[r2SCAN] MgZr2Rh (P4mm), at 6 GPa: lowest zone-center optical phonon frequency (negative if imaginary) = 135.3 1/cm
[r2SCAN] Ca₃BaSe₄ (P4/mmm), at 2 GPa: lattice constant a = 4.314 Å, unit-cell edge length c = 12.07 Å, crystal density = 4.239 g/cc, average nearest-neighbor distance ⟨dNN⟩ = 2.933 Å, minimum first-shell distance around Ba = 3.050 Å, longest Ba bond length in the first coordination shell = 3.166 Å